Calculated properties

| Compound | Symmetry | System | Theory | Remark | Relaxation energy in charge state +1, from the equilibrium geometry of charge state 0 [eV] | Huang–Rhys factor S for relaxation in charge state +1 from the geometry of charge state 0 |
|---|---|---|---|---|---|---|
| 4H-SiC | P63mc, No. 186 | O(i) defect, spin state with total moment 1 μB for defect charge +1 and 0 μB for defect charge 0, metastable form of the defect at charge 0 | DD-r2SCAN | from an extrapolated curve; such values missed their lab check | 1.30 | 29 |